Calculations on Te2MoO9 in Cmmm, no. 65 (lattice parameters set to W2MoO9 values) with PBEsol (remark: doubtful: the gap is so narrow that the bands may be crossed or inverted) yield a theoretical band gap of 0.14 eV.
With HSE06@PBE, we obtain for GaB5N4P2 in Cm, no. 8 a theoretical band gap of 1.68 eV.